DFT results

At the r²SCAN level, Mo₃Cr (space group Fm3̄m) shows a magnetization of 0.064 T and a spin polarization at the Fermi level of -7 %.

At the r²SCAN level, V₆Mn₅Si (space group Immm) shows a V/N of 13.3 Å³ per atom.

According to r2SCAN+rVV10, Ca₂FeCoB₂ (space group P4̄m2) has a total magnetic moment per atom of 0.00 μB/atom.

According to r2SCAN+U+rVV10, TlAg₂MnBr₆ (space group R3) has a partial DOS of Tl 6s states at E_F per eV and Tl atom of 0.11, a partial DOS of Tl 6p states at E_F per eV and Tl atom of 0.012, a partial DOS of Ag 4d states at E_F per eV and Ag atom of 0.69, a partial DOS of Mn 3d states at E_F per eV and Mn atom of 0.064 and a partial DOS of Br 4p states at E_F per eV and Br atom of 0.55.

According to r²SCAN, Li₃CuO₂ (space group Ibam) has an energy above the ground-state hull of 22 meV per atom, an E_coh of 4.01 eV atom⁻¹ and a theoretical density of 3.53 g/cm^3.

According to r2SCAN+U, Al₂VO(BO₃)₂ (space group R32) has a per-atom electron population of the occupied Al(3p) states of 0.7, an aluminum 3p band centre (filled states only, valence band top at zero) of -6.12 eV, a per-atom electron population of the occupied V(3d) states of 3.4, a vanadium 3d band centre (filled states only, valence band top at zero) of -0.89 eV, a per-atom electron population of the occupied B(2p) states of 1.0 and a boron 2p band centre (filled states only, valence band top at zero) of -7.51 eV.

At the r2SCAN+U level, In₂VF₄ (space group I4/mmm) shows an average Bader volume per In atom of 26.5 Å³, an average Bader volume per V atom of 9.8 Å³ and an average Bader volume per F atom of 13.9 Å³.

According to r2SCAN+rVV10 shifted to the HSE06 gap, C5H4N2O2 (space group Pnma) has a n_∞ of 1.74, an electronic part of the relative permittivity (ε_el) of 3.04, an index of refraction at 589 nm of 1.78, an optical birefringence (λ → ∞) of 0.420, a birefringence value (Δn) at λ = 589 nm of 0.461 and a V_d of 26.

According to r2SCAN+rVV10, C₁₀H₂₂MgO₂ (space group C2/c) has a conduction-band density-of-states effective mass of 4.8 m_e, an effective conduction band density of states (300 K) of 2.7e+20 per cm³, an energy separation to the next conduction band of 0.21 eV, a m_h* of 18 m_e, a hole DOS mass m_dh of 15 m_e and an effective density of states in the valence band at 300 K of 1.4e+21 per cm³.

At the r²SCAN level, Sn₂(SO₄)₃ (space group P1̄) shows a shortest S–O distance of 1.43 Å and a shortest Sn–O distance of 2.03 Å.

At the r²SCAN level, SrAu₃Sc₄O₁₂ (space group Im3̄) shows a free-carrier plasma energy without interband screening of 0.97 eV, a lowest plasmon frequency of 11.58 eV, a percentage of solar radiation absorbed by an opaque slab of 83 %, a visible light transmission (VLT) through a 10 nm film of 89 % and an average interband contribution to Im(ε) in the 800–2500 nm range of 1.4.

At the r²SCAN level, ordered Ta₀.₅Nb₀.₅SiSb (space group P4mm) shows an average Bader volume per Ta atom of 15.1 Å³, an average Bader volume per Nb atom of 14.8 Å³, an average Bader volume per Si atom of 16.4 Å³ and an average Bader volume per Sb atom of 23.4 Å³.

According to r²SCAN, HfTaMnFe (space group F4̄3m) has a partial DOS of Hf 5d states at E_F per eV and Hf atom of 0.14, a partial DOS of Ta 5d states at E_F per eV and Ta atom of 0.13, a partial DOS of Mn 3d states at E_F per eV and Mn atom of 0.21 and a partial DOS of Fe 3d states at E_F per eV and Fe atom of 0.14.

At the r²SCAN level, Hf₂VAl₃ (space group R3̄m) shows an average Hf Bader charge of 0.95 e, an average V Bader charge of -0.12 e and an average Al Bader charge of -0.59 e.

At the r2SCAN+U level, Rb₂KNiF₆ (space group I4/mmm) shows a V/N of 16.6 Å³ per atom.

At the r²SCAN level, CeVOTe₂ (space group C2/m) shows a single-crystal elastic constant C11 of 138 GPa, a single-crystal elastic constant C12 of 43.4 GPa, a single-crystal elastic constant C13 of 30.6 GPa, a single-crystal elastic constant C22 of 138 GPa, a single-crystal elastic constant C23 of 43.1 GPa and a single-crystal elastic constant C33 of 89.1 GPa.